Computed values

With ωB97M-V/SMD//B3LYP-D4, we obtain for hydrolysis of Si(OSiH3)(OH)2–OSiH3 (a cluster mimicking SiO2) at the Si–O bond promoted by H3PO4(aq) (3 additional explicit waters, etchant concentration 1 mol/L, associative mechanism, alternative to the lowest-energy path located) (remark: this method missed its lab check) a Gibbs energy of activation at 25 °C taken as the largest increase from the reactants or any preceding minimum of 91.7 kJ mol⁻¹.

Calculations on the wet-etch step in which liquid water breaks the SiH2-Si bond on a Si(100)-like edge of the H-capped Si10 cage (associative mechanism in pure water, 3 extra explicit H2O, alternative to the lowest-energy path found) with LC-ωPBE-D3(BJ)/SMD//B3LYP-D4 (remark: this method missed its lab check; rough, as a constrained structure stands in for a saddle) yield a Gibbs energy of activation at 25 °C taken as the largest increase from the reactants or any preceding minimum of 149.2 kJ mol⁻¹.

With LC-ωPBE-D3(BJ)/SMD//B3LYP-D4, we obtain for the aqueous cleavage of the Si-Si bond of Si(AsH2)(SiH3)(OH)-SiH3 (a cluster model of silicon with arsenic) by OH⁻ (1 M etchant, 3 more waters treated explicitly, associative channel) (remark: this method missed its lab check) a Gibbs energy of activation at 25 °C taken as the largest increase from the reactants or any preceding minimum of 59.6 kJ mol⁻¹ and a decadic logarithm of the Eyring–Polanyi rate per bond in s⁻¹ at 25 °C with etchant at 1 mol dm⁻³ of 2.4.

Calculations on the aqueous cleavage of the Si-N bond of SiF3-NHSiH3 (a cluster model of silicon nitride) by HF2⁻ (3 further explicit waters, etchant at 1 mol/L, an alternative to the lowest path found, associative path) with LC-ωPBE-D3(BJ)/SMD//B3LYP-D4 (remark: this method missed its lab check; the vibrations don't confirm a saddle; ωB97M-V's Si-N barriers are far below those from measured etch rates) yield a Gibbs energy of activation at 25 °C taken as the largest increase from the reactants or any preceding minimum of 33.4 kJ mol⁻¹.

Calculations on the aqueous cleavage of the Si-O bond of Si(OH)2-O in the ring Si(OH)2O(SiH2O) (a cluster model of strained SiO2) by HF with H3O⁺ (3 further explicit waters, etchant at 1 mol/L, its parts already together, an alternative to the lowest path found, associative path) with DLPNO-CCSD(T)/CBS//B3LYP-D4 plus ωB97M-V/SMD solvation (remark: this method missed its lab check; a structure keeps a stray imaginary mode) yield a Gibbs energy of activation at 25 °C taken as the largest increase from the reactants or any preceding minimum of 44.1 kJ mol⁻¹.

Calculations on the combined attack of HF and H3O⁺ on a Si(NH2)3-NHSi(CH3)3 cluster representing SiCN with Si–N bond rupture in aqueous medium (3 additional explicit water molecules, 1 M preassociated etchant, associative pathway) with r²SCAN-D4/SMD//B3LYP-D4 (remark: this method missed its lab check; probably overstates the barrier, as another protonated group would leave first; ωB97M-V's Si-N barriers are far below those from measured etch rates) yield a Gibbs energy of activation at 25 °C taken as the largest increase from the reactants or any preceding minimum of 52.1 kJ mol⁻¹ and a log10 of the reaction rate per bond in 1/s from the Eyring equation at 25 °C with the preassociated etchant complex at 1 M of 3.7.

With PBE0-D3(BJ)/SMD//B3LYP-D4, we obtain for the aqueous cleavage of the Si-C bond of Si(OH)3-CH=CH2 (a cluster model of a low-k film, as made or after a plasma) by HF (3 extra explicit H2O, [etchant] = 1 M, direct, adduct-free alternative to the lowest pathway found) (remark: this method missed its lab check) a Gibbs energy of activation at 25 °C taken as the largest increase from the reactants or any preceding minimum of 137.1 kJ mol⁻¹.

Calculations on the hydrolysis of the B–F bond in [B(OH)3–F]⁻ by H2O in aqueous solution (3 further explicit waters, in pure water, dissociative path) with r²SCAN-D4/SMD//B3LYP-D4 (remark: this method missed its lab check) yield a Gibbs energy of activation at 25 °C taken as the largest increase from the reactants or any preceding minimum of 38.4 kJ mol⁻¹ and a lg(k/s⁻¹) per bond from Eyring theory in pure H2O at 25 °C of 6.1.

Calculations on the aqueous cleavage of the Si-O bond of Si(C2H5)(OH)2-OSiH3 (a cluster model of a low-k film or a silane's monolayer) by water (helped by H3PO4) (3 further explicit waters, etchant at 1 mol/L, associative path) with ωB97M-V/SMD//B3LYP-D4 (remark: this method missed its lab check) yield a Gibbs energy of activation at 25 °C taken as the largest increase from the reactants or any preceding minimum of 100.3 kJ mol⁻¹, a decadic logarithm of the Eyring–Polanyi rate per bond in s⁻¹ at 25 °C with etchant at 1 mol dm⁻³ of -4.8 and a log10 of the bimolecular Eyring rate constant per bond (L mol⁻¹ s⁻¹, 25 °C, dilute limit) of -4.8.

Calculations on the aqueous cleavage of the Si-O bond of SiH-O at a corner of the cage Si4O6, whose other corners bear H (a cluster model of hydrogen silsesquioxane) by HF with H3O⁺ (3 additional explicit water molecules, 1 M preassociated etchant, associative pathway) with ωB97M-V/C-PCM//B3LYP-D4 (remark: this method missed its lab check) yield a Gibbs energy of activation at 25 °C taken as the largest increase from the reactants or any preceding minimum of 59.7 kJ mol⁻¹ and a log10 of the reaction rate per bond in 1/s from the Eyring equation at 25 °C with the preassociated etchant complex at 1 M of 2.3.

Calculations on the reaction of HF with SiH2(GeH3)–GeH3 (model compound for SiGe) that cleaves the Si–Ge linkage in aqueous solution (3 additional explicit waters, etchant concentration 1 mol/L, associative mechanism, alternative to the lowest-energy path located) with DLPNO-CCSD(T)/CBS//B3LYP-D4 plus ωB97M-V/SMD solvation (remark: this method missed its lab check; ωB97M-V's barriers for Ge and SiGe are far above those from measured etch rates) yield a Gibbs energy of activation at 25 °C taken as the largest increase from the reactants or any preceding minimum of 111.6 kJ mol⁻¹.

Calculations on the H2NCH2CH2NH2-assisted aqueous reaction Si(OH)3-N(SiH3)2 + H2O (Si–N cleavage, silicon nitride cluster model) (1 M etchant, 3 more waters treated explicitly, associative channel) with ωB97M-V/C-PCM//B3LYP-D4 (remark: this method missed its lab check; ωB97M-V's Si-N barriers are far below those from measured etch rates) yield a Gibbs energy of activation at 25 °C taken as the largest increase from the reactants or any preceding minimum of 60.4 kJ mol⁻¹ and a decadic logarithm of the Eyring–Polanyi rate per bond in s⁻¹ at 25 °C with etchant at 1 mol dm⁻³ of 2.2.

With r²SCAN-D4/SMD//B3LYP-D4, we obtain for the reaction of H3PO4 with GeCl3–OGeH3 (model compound for GeO2) that cleaves the Ge–O linkage in aqueous solution (1 M etchant, 3 more waters treated explicitly, associative channel) (remark: this method missed its lab check) a Gibbs energy of activation at 25 °C taken as the largest increase from the reactants or any preceding minimum of 54.6 kJ mol⁻¹ and a decadic logarithm of the Eyring–Polanyi rate per bond in s⁻¹ at 25 °C with etchant at 1 mol dm⁻³ of 3.2.

With ωB97M-V/SMD//B3LYP-D4, we obtain for the aqueous cleavage of the Si-N bond of Si(NH2)2(OH)-N(SiH3)2 (a cluster model of silicon nitride) by acid hydrolysis with H3O⁺ (3 further explicit waters, etchant at 1 mol/L, associative path) (remark: this method missed its lab check; probably overstates the barrier, as another protonated group would leave first; ωB97M-V's Si-N barriers are far below those from measured etch rates) a Gibbs energy of activation at 25 °C taken as the largest increase from the reactants or any preceding minimum of 73.5 kJ mol⁻¹ and a decadic logarithm of the Eyring–Polanyi rate per bond in s⁻¹ at 25 °C with etchant at 1 mol dm⁻³ of -0.1.

Calculations on the combined attack of HF and H3O⁺ on a SiF3-OSi(OSiH3)3 cluster representing SiO2 with Si–O bond rupture in aqueous medium (3 additional explicit water molecules, 1 M preassociated etchant, associative pathway) with r²SCAN-D4/SMD//B3LYP-D4 (remark: this method missed its lab check) yield a Gibbs energy of activation at 25 °C taken as the largest increase from the reactants or any preceding minimum of 49.9 kJ mol⁻¹ and a log10 of the reaction rate per bond in 1/s from the Eyring equation at 25 °C with the preassociated etchant complex at 1 M of 4.1.

Calculations on aqueous-phase Si–C bond cleavage by H2O in a Si(CH3)2(OH)-CH3 cluster model of low-k organosilicate glass (3 further explicit waters, in pure water, dissociative path) with PBE0-D3(BJ)/SMD//B3LYP-D4 (remark: this method missed its lab check) yield a Gibbs energy of activation at 25 °C taken as the largest increase from the reactants or any preceding minimum of 191.1 kJ mol⁻¹ and a lg(k/s⁻¹) per bond from Eyring theory in pure H2O at 25 °C of -20.7.

Calculations on the aqueous oxidation of the Si-H bond of Si(GeH3)F2-H (a cluster model of SiGe) by HO2⁻ (3 further explicit waters, etchant at 1 mol/L, multistep oxidation) with LC-ωPBE-D3(BJ)/SMD//B3LYP-D4 (remark: this method missed its lab check) yield a Gibbs energy of activation at 25 °C taken as the largest increase from the reactants or any preceding minimum of 90.9 kJ mol⁻¹ and a decadic logarithm of the Eyring–Polanyi rate per bond in s⁻¹ at 25 °C with etchant at 1 mol dm⁻³ of -3.1.

Calculations on Si–Si bond scission by HF2⁻ in water for the silicon model cluster SiH2(OH)–SiH2OH (3 additional explicit waters, etchant concentration 1 mol/L, associative mechanism, alternative to the lowest-energy path located) with LC-ωPBE-D3(BJ)/SMD//B3LYP-D4 (remark: this method missed its lab check) yield a Gibbs energy of activation at 25 °C taken as the largest increase from the reactants or any preceding minimum of 95.9 kJ mol⁻¹.

Calculations on the aqueous cleavage of the Si-N bond of SiCl(OH)2-NHSiH3 (a cluster model of nitride with leftover Cl) by acid hydrolysis with H3O⁺ (3 further explicit waters, etchant at 1 mol/L, associative path) with ωB97M-V/SMD//B3LYP-D4 (remark: this method missed its lab check; ωB97M-V's Si-N barriers are far below those from measured etch rates) yield a Gibbs energy of activation at 25 °C taken as the largest increase from the reactants or any preceding minimum of 54.2 kJ mol⁻¹, a decadic logarithm of the Eyring–Polanyi rate per bond in s⁻¹ at 25 °C with etchant at 1 mol dm⁻³ of 3.3 and a log10 of the bimolecular Eyring rate constant per bond (L mol⁻¹ s⁻¹, 25 °C, dilute limit) of 3.3.

With PBE0-D3(BJ)/SMD//B3LYP-D4, we obtain for the aqueous cleavage of the Si-Ge bond of Si(OSiH3)(GeH3)2-GeH3 (a cluster model of SiGe under its native oxide) by F⁻ (1 M etchant, 3 more waters treated explicitly, associative channel) (remark: this method missed its lab check; ωB97M-V's barriers for Ge and SiGe are far above those from measured etch rates) a Gibbs energy of activation at 25 °C taken as the largest increase from the reactants or any preceding minimum of 73.9 kJ mol⁻¹ and a decadic logarithm of the Eyring–Polanyi rate per bond in s⁻¹ at 25 °C with etchant at 1 mol dm⁻³ of -0.2.

With r²SCAN-D4/SMD//B3LYP-D4, we obtain for the aqueous cleavage of the Si-N bond of Si(SiH3)(NH2)2-NHSiH3 (a cluster model of silicon-rich nitride) by HF (3 additional explicit waters, etchant concentration 1 mol/L, associative mechanism, alternative to the lowest-energy path located) (remark: this method missed its lab check; ωB97M-V's Si-N barriers are far below those from measured etch rates) a Gibbs energy of activation at 25 °C taken as the largest increase from the reactants or any preceding minimum of 76.8 kJ mol⁻¹.

Calculations on the aqueous cleavage of the Si-O bond of SiF3-OSiF3 (a cluster model of SiO2) by F⁻ (3 further explicit waters, etchant at 1 mol/L, associative path) with LC-ωPBE-D3(BJ)/SMD//B3LYP-D4 (remark: this method missed its lab check) yield a Gibbs energy of activation at 25 °C taken as the largest increase from the reactants or any preceding minimum of 40.4 kJ mol⁻¹ and a decadic logarithm of the Eyring–Polanyi rate per bond in s⁻¹ at 25 °C with etchant at 1 mol dm⁻³ of 5.7.

Calculations on silicon oxidation by aqueous HOCl in the cluster approximation (Si-Si bond of Si(SiH3)2(OH)-SiH3) (oxidation by a one-step mechanism, 1 mol dm⁻³ etchant, 3 explicit water molecules added) with PBE0-D3(BJ)/SMD//B3LYP-D4 (remark: this method missed its lab check) yield a Gibbs energy of activation at 25 °C taken as the largest increase from the reactants or any preceding minimum of 66.7 kJ mol⁻¹ and a decadic logarithm of the Eyring–Polanyi rate per bond in s⁻¹ at 25 °C with etchant at 1 mol dm⁻³ of 1.1.

With LC-ωPBE-D3(BJ)/SMD//B3LYP-D4, we obtain for the aqueous cleavage of the In-O bond of In(OH)2(H2O)-OIn(OH)2(H2O) (a cluster model of In2O3) by oxalic acid (extra explicit waters: 3, etchant: 1 M, path: new group binds to the metal first) (remark: this method missed its lab check; rough, as its top isn't a saddle; the metal has fewer neighbors than in many solids, so may react far more easily than its film; the metal may hold too few waters; ωB97M-V's barriers on metals are below measured ones; forms with a further bridge, which can be much lower, were left out) a Gibbs energy of activation at 25 °C taken as the largest increase from the reactants or any preceding minimum of 55.2 kJ mol⁻¹ and a decadic logarithm of the Eyring–Polanyi rate per bond in s⁻¹ at 25 °C with etchant at 1 mol dm⁻³ of 3.1.

Calculations on Ge–O bond cleavage in Ge(OH)3-OSi(OH)3, a cluster model of oxidized SiGe, via acidic hydrolysis with H3O⁺ in aqueous solution (1 M etchant, 3 more waters treated explicitly, associative channel) with r²SCAN-D4/SMD//B3LYP-D4 (remark: this method missed its lab check; probably too high, as the hydronium must stay beside the bond) yield a Gibbs energy of activation at 25 °C taken as the largest increase from the reactants or any preceding minimum of 56.8 kJ mol⁻¹ and a decadic logarithm of the Eyring–Polanyi rate per bond in s⁻¹ at 25 °C with etchant at 1 mol dm⁻³ of 2.8.

Calculations on the aqueous cleavage of the Si-N bond of Si(NH2)3-NHSi(CH3)3 (a cluster model of SiCN) by H3PO4 (3 further explicit waters, etchant at 1 mol/L, associative path) with ωB97M-V/C-PCM//B3LYP-D4 (remark: this method missed its lab check; probably overstates the barrier, as another protonated group would leave first; ωB97M-V's Si-N barriers are far below those from measured etch rates) yield a Gibbs energy of activation at 25 °C taken as the largest increase from the reactants or any preceding minimum of 41.6 kJ mol⁻¹ and a decadic logarithm of the Eyring–Polanyi rate per bond in s⁻¹ at 25 °C with etchant at 1 mol dm⁻³ of 5.5.

With LC-ωPBE-D3(BJ)/SMD//B3LYP-D4, we obtain for the oxidation of Ge(OH)3–SnH3 (GeSn model cluster) at the Ge–Sn bond by CH3COOOH(aq) (3 additional explicit water molecules, 1 M etchant, stepwise oxidation) (remark: this method missed its lab check; B3LYP-D4 and ωB97M-V disagree, so the saddle may be misplaced) a Gibbs energy of activation at 25 °C taken as the largest increase from the reactants or any preceding minimum of 133.2 kJ mol⁻¹ and a decadic logarithm of the Eyring–Polanyi rate per bond in s⁻¹ at 25 °C with etchant at 1 mol dm⁻³ of -10.5.

With LC-ωPBE-D3(BJ)/SMD//B3LYP-D4, we obtain for F⁻-mediated hydrolysis of the Si–O linkage in the SiO2 model compound Si(OH)3-OSiH3 under aqueous conditions (1 M etchant, 3 more waters treated explicitly, associative channel) (remark: this method missed its lab check) a Gibbs energy of activation at 25 °C taken as the largest increase from the reactants or any preceding minimum of 73.7 kJ mol⁻¹ and a decadic logarithm of the Eyring–Polanyi rate per bond in s⁻¹ at 25 °C with etchant at 1 mol dm⁻³ of -0.1.

With PBE0-D3(BJ)/SMD//B3LYP-D4, we obtain for Si–N bond cleavage by aqueous OH⁻ in the silicon nitride cluster model Si(NH2)F2-NHSiH3 (3 additional explicit waters, etchant concentration 1 mol/L, associative mechanism, alternative to the lowest-energy path located) (remark: this method missed its lab check; ωB97M-V's Si-N barriers are far below those from measured etch rates) a Gibbs energy of activation at 25 °C taken as the largest increase from the reactants or any preceding minimum of 53.0 kJ mol⁻¹.

With PBE0-D3(BJ)/SMD//B3LYP-D4, we obtain for the aqueous oxidation of the Si-H bond of Si(OSiH3)(SiH3)(OH)-H (a cluster model of silicon with oxygen) by H2O2 (3 additional explicit water molecules, 1 M etchant, stepwise oxidation) (remark: this method missed its lab check) a Gibbs energy of activation at 25 °C taken as the largest increase from the reactants or any preceding minimum of 94.1 kJ mol⁻¹ and a decadic logarithm of the Eyring–Polanyi rate per bond in s⁻¹ at 25 °C with etchant at 1 mol dm⁻³ of -3.7.

Calculations on the aqueous cleavage of the Ge-H bond of GeH(GeH3)2-H (a cluster model of germanium) by two HF (explicit solvation by 3 extra waters, 1 molar etchant in preassociated form, direct channel, not via an adduct) with r²SCAN-D4/SMD//B3LYP-D4 (remark: this method missed its lab check; ωB97M-V's barriers for Ge and SiGe are far above those from measured etch rates) yield a Gibbs energy of activation at 25 °C taken as the largest increase from the reactants or any preceding minimum of 125.3 kJ mol⁻¹ and a log10 of the reaction rate per bond in 1/s from the Eyring equation at 25 °C with the preassociated etchant complex at 1 M of -9.2.

Calculations on the aqueous cleavage of the Ti-N bond of Ti(OOH)(OH)2-NHTi(OH)3 (a cluster model of titanium nitride in peroxide) by HCl (pathway with the new ligand coordinating to the metal first, 3 additional explicit waters, preformed etchant complex at 1 mol/L) with ωB97M-V/C-PCM//B3LYP-D4 (remark: this method missed its lab check; the metal has fewer neighbors than in many solids, so may react far more easily than its film; the metal may hold too few waters; ωB97M-V's barriers on metals are below measured ones; forms with a further bridge, which can be much lower, were left out) yield a Gibbs energy of activation at 25 °C taken as the largest increase from the reactants or any preceding minimum of 43.4 kJ mol⁻¹ and a log10 of the reaction rate per bond in 1/s from the Eyring equation at 25 °C with the preassociated etchant complex at 1 M of 5.2.